Relaxed structures from a DFT study of RuSi (Pm-3m); in tension along [210]

They can include metastable forms, forms that only their symmetry keeps from distorting, and reference structures, such as a clean host or a free molecule. Many lattices were held, and may come from another functional.

The crystal (RuSi), relaxed in r2SCAN with its tensile strain held at 1% and its other strains free:
{"group": "P2/m", "cell": {"a": 2.914, "b": 2.91, "c": 2.927, "beta": 90.89}, "sites": [["Ru", "1a", 0, 0, 0], ["Si", "1h", 0.5, 0.5, 0.5]]}

The crystal (RuSi), relaxed in r2SCAN with its tensile strain held at 2.5% and its other strains free:
{"group": "P2/m", "cell": {"a": 2.917, "b": 2.905, "c": 2.95, "beta": 92.09}, "sites": [["Ru", "1a", 0, 0, 0], ["Si", "1h", 0.5, 0.5, 0.5]]}

The crystal (RuSi), relaxed in r2SCAN with its tensile strain held at 5% and its other strains free:
{"group": "P2/m", "cell": {"a": 2.924, "b": 2.898, "c": 2.992, "beta": 93.98}, "sites": [["Ru", "1a", 0, 0, 0], ["Si", "1h", 0.5, 0.5, 0.5]]}

The crystal (RuSi), relaxed in r2SCAN with its tensile strain held at 7.5% and its other strains free:
{"group": "P2/m", "cell": {"a": 2.934, "b": 2.894, "c": 3.036, "beta": 95.72}, "sites": [["Ru", "1a", 0, 0, 0], ["Si", "1h", 0.5, 0.5, 0.5]]}

The crystal (RuSi), relaxed in r2SCAN with its tensile strain held at 10% and its other strains free:
{"group": "P2/m", "cell": {"a": 2.944, "b": 2.887, "c": 3.084, "beta": 97.32}, "sites": [["Ru", "1a", 0, 0, 0], ["Si", "1h", 0.5, 0.5, 0.5]]}

The crystal (RuSi), relaxed in r2SCAN with its tensile strain held at 12.5% and its other strains free:
{"group": "P2/m", "cell": {"a": 2.947, "b": 2.878, "c": 3.139, "beta": 98.7}, "sites": [["Ru", "1a", 0, 0, 0], ["Si", "1h", 0.5, 0.5, 0.5]]}

The crystal (RuSi), relaxed in r2SCAN with its tensile strain held at 15% and its other strains free:
{"group": "P2/m", "cell": {"a": 2.946, "b": 2.868, "c": 3.199, "beta": 99.94}, "sites": [["Ru", "1a", 0, 0, 0], ["Si", "1h", 0.5, 0.5, 0.5]]}

The crystal (RuSi), relaxed in r2SCAN with its tensile strain held at 17.5% and its other strains free:
{"group": "P2/m", "cell": {"a": 2.942, "b": 2.858, "c": 3.262, "beta": 101.06}, "sites": [["Ru", "1a", 0, 0, 0], ["Si", "1h", 0.5, 0.5, 0.5]]}

The crystal (RuSi), relaxed in r2SCAN with its tensile strain held at 22.5% and its other strains free:
{"group": "P2/m", "cell": {"a": 2.907, "b": 2.826, "c": 3.412, "beta": 102.61}, "sites": [["Ru", "1a", 0, 0, 0], ["Si", "1h", 0.5, 0.5, 0.5]]}

The crystal (RuSi), relaxed in r2SCAN with its tensile strain held at 21.25% and its other strains free:
{"group": "P2/m", "cell": {"a": 2.936, "b": 2.846, "c": 3.357, "beta": 102.71}, "sites": [["Ru", "1a", 0, 0, 0], ["Si", "1h", 0.5, 0.5, 0.5]]}

The crystal (RuSi), relaxed in r2SCAN with its tensile strain held at 20% and its other strains free:
{"group": "P2/m", "cell": {"a": 2.942, "b": 2.852, "c": 3.322, "beta": 102.26}, "sites": [["Ru", "1a", 0, 0, 0], ["Si", "1h", 0.5, 0.5, 0.5]]}

The crystal (RuSi), relaxed in PBEsol with its tensile strain held at 1% and its other strains free:
{"group": "P2/m", "cell": {"a": 2.912, "b": 2.907, "c": 2.925, "beta": 90.86}, "sites": [["Ru", "1a", 0, 0, 0], ["Si", "1h", 0.5, 0.5, 0.5]]}

The crystal (RuSi), relaxed in PBEsol with its tensile strain held at 2.5% and its other strains free:
{"group": "P2/m", "cell": {"a": 2.914, "b": 2.902, "c": 2.949, "beta": 92.06}, "sites": [["Ru", "1a", 0, 0, 0], ["Si", "1h", 0.5, 0.5, 0.5]]}

The crystal (RuSi), relaxed in PBEsol with its tensile strain held at 5% and its other strains free:
{"group": "P2/m", "cell": {"a": 2.921, "b": 2.895, "c": 2.991, "beta": 93.93}, "sites": [["Ru", "1a", 0, 0, 0], ["Si", "1h", 0.5, 0.5, 0.5]]}

The crystal (RuSi), relaxed in PBEsol with its tensile strain held at 7.5% and its other strains free:
{"group": "P2/m", "cell": {"a": 2.93, "b": 2.89, "c": 3.036, "beta": 95.65}, "sites": [["Ru", "1a", 0, 0, 0], ["Si", "1h", 0.5, 0.5, 0.5]]}

The crystal (RuSi), relaxed in PBEsol with its tensile strain held at 10% and its other strains free:
{"group": "P2/m", "cell": {"a": 2.938, "b": 2.883, "c": 3.086, "beta": 97.21}, "sites": [["Ru", "1a", 0, 0, 0], ["Si", "1h", 0.5, 0.5, 0.5]]}

The crystal (RuSi), relaxed in PBEsol with its tensile strain held at 12.5% and its other strains free:
{"group": "P2/m", "cell": {"a": 2.939, "b": 2.873, "c": 3.142, "beta": 98.54}, "sites": [["Ru", "1a", 0, 0, 0], ["Si", "1h", 0.5, 0.5, 0.5]]}

The crystal (RuSi), relaxed in PBEsol with its tensile strain held at 15% and its other strains free:
{"group": "P2/m", "cell": {"a": 2.936, "b": 2.862, "c": 3.203, "beta": 99.76}, "sites": [["Ru", "1a", 0, 0, 0], ["Si", "1h", 0.5, 0.5, 0.5]]}

The crystal (RuSi), relaxed in PBEsol with its tensile strain held at 20% and its other strains free:
{"group": "P2/m", "cell": {"a": 2.882, "b": 2.814, "c": 3.368, "beta": 100.9}, "sites": [["Ru", "1a", 0, 0, 0], ["Si", "1h", 0.5, 0.5, 0.5]]}

The crystal (RuSi), relaxed in PBEsol with its tensile strain held at 18.75% and its other strains free:
{"group": "P2/m", "cell": {"a": 2.908, "b": 2.833, "c": 3.316, "beta": 100.93}, "sites": [["Ru", "1a", 0, 0, 0], ["Si", "1h", 0.5, 0.5, 0.5]]}

The crystal (RuSi), relaxed in PBEsol with its tensile strain held at 18.12% and its other strains free:
{"group": "P2/m", "cell": {"a": 2.925, "b": 2.846, "c": 3.286, "beta": 101.04}, "sites": [["Ru", "1a", 0, 0, 0], ["Si", "1h", 0.5, 0.5, 0.5]]}

The crystal (RuSi), relaxed in PBEsol with its tensile strain held at 17.5% and its other strains free:
{"group": "P2/m", "cell": {"a": 2.927, "b": 2.849, "c": 3.27, "beta": 100.79}, "sites": [["Ru", "1a", 0, 0, 0], ["Si", "1h", 0.5, 0.5, 0.5]]}

The crystal (RuSi), relaxed in RPBE with its tensile strain held at 1% and its other strains free:
{"group": "P2/m", "cell": {"a": 2.949, "b": 2.945, "c": 2.962, "beta": 90.89}, "sites": [["Ru", "1a", 0, 0, 0], ["Si", "1h", 0.5, 0.5, 0.5]]}

The crystal (RuSi), relaxed in RPBE with its tensile strain held at 2.5% and its other strains free:
{"group": "P2/m", "cell": {"a": 2.952, "b": 2.94, "c": 2.985, "beta": 92.14}, "sites": [["Ru", "1a", 0, 0, 0], ["Si", "1h", 0.5, 0.5, 0.5]]}

The crystal (RuSi), relaxed in RPBE with its tensile strain held at 5% and its other strains free:
{"group": "P2/m", "cell": {"a": 2.96, "b": 2.934, "c": 3.026, "beta": 94.07}, "sites": [["Ru", "1a", 0, 0, 0], ["Si", "1h", 0.5, 0.5, 0.5]]}

The crystal (RuSi), relaxed in RPBE with its tensile strain held at 7.5% and its other strains free:
{"group": "P2/m", "cell": {"a": 2.97, "b": 2.93, "c": 3.07, "beta": 95.84}, "sites": [["Ru", "1a", 0, 0, 0], ["Si", "1h", 0.5, 0.5, 0.5]]}

The crystal (RuSi), relaxed in RPBE with its tensile strain held at 10% and its other strains free:
{"group": "P2/m", "cell": {"a": 2.98, "b": 2.924, "c": 3.118, "beta": 97.45}, "sites": [["Ru", "1a", 0, 0, 0], ["Si", "1h", 0.5, 0.5, 0.5]]}

The crystal (RuSi), relaxed in RPBE with its tensile strain held at 12.5% and its other strains free:
{"group": "P2/m", "cell": {"a": 2.984, "b": 2.915, "c": 3.173, "beta": 98.86}, "sites": [["Ru", "1a", 0, 0, 0], ["Si", "1h", 0.5, 0.5, 0.5]]}

The crystal (RuSi), relaxed in RPBE with its tensile strain held at 15% and its other strains free:
{"group": "P2/m", "cell": {"a": 2.984, "b": 2.903, "c": 3.234, "beta": 100.05}, "sites": [["Ru", "1a", 0, 0, 0], ["Si", "1h", 0.5, 0.5, 0.5]]}

The crystal (RuSi), relaxed in RPBE with its tensile strain held at 20% and its other strains free:
{"group": "P2/m", "cell": {"a": 2.962, "b": 2.876, "c": 3.372, "beta": 102.02}, "sites": [["Ru", "1a", 0, 0, 0], ["Si", "1h", 0.5, 0.5, 0.5]]}

The crystal (RuSi), relaxed in RPBE with its tensile strain held at 17.5% and its other strains free:
{"group": "P2/m", "cell": {"a": 2.982, "b": 2.895, "c": 3.295, "beta": 101.29}, "sites": [["Ru", "1a", 0, 0, 0], ["Si", "1h", 0.5, 0.5, 0.5]]}
